LaReN3 (R-3c)
functional: r2SCAN, from the optical spectrum
free-carrier plasma frequency ωp: 5.33 eV